| formula | symmetry | system | theory | minimum optical phonon frequency ω_min at the Γ point (imaginary modes negative) [1/cm] |
|---|---|---|---|---|
| InGaAl2BP5 | Cm | - | PET-OMAD-S (machine-learned potential) | 64.60 |
| C10H10Br4 | P2_1/c | under an applied pressure of 6 GPa | rVV10 | 42.89 |